Simulation summary

| Compound | Space group | Theory | Result |
|---|---|---|---|
| HfPtSi | F-43m | r²SCAN | density ρ 11.97 g/cc; average nearest-neighbor distance 2.625 Å; a-axis lattice constant 6.063 Å; shortest Pt–X distance (X any atom) 2.625 Å |
| tetragonal PtCdAg$_2$ | P4mm | r²SCAN | density ρ 12.60 g/cc; average nearest-neighbor distance 2.837 Å; a-axis lattice constant 2.951 Å; lattice constant c 7.918 Å; average Cd-site bond length (12 nearest neighbors) 2.912 Å |
| orthorhombic TaTiCN | Imm2 | r²SCAN | density ρ 9.895 g/cc; average nearest-neighbor distance 2.191 Å; a-axis lattice constant 2.843 Å; b 2.898 Å; lattice constant c 10.38 Å; average Ti-site bond length (6 nearest neighbors) 2.217 Å |
| rhombohedral Hg$_2$Mg$_3$S$_3$Te$_2$ | R3m | r²SCAN | density ρ 4.932 g/cc; average nearest-neighbor distance 2.553 Å; a-axis lattice constant 4.281 Å; lattice constant c 52.53 Å; average Mg-site bond length (4 nearest neighbors) 2.595 Å |